Calculated properties

Within r2SCAN, scandium rhodium oxide (Sc<sub>6</sub>Rh<sub>2</sub>O) in P2<sub>1</sub>/c, no. 14 is found to have a μ_0M_s of 0.063 T and a spin polarization at the Fermi level of -9 %.